rhombohedral ordered Cd0.5Hg0.5S0.5Se0.5 (11-20) (R3m), t_film = 8.5 Å by PBE (remark: doubtful: it includes the strain energy of another functional's geometry) => E_surf 0.2 J m-2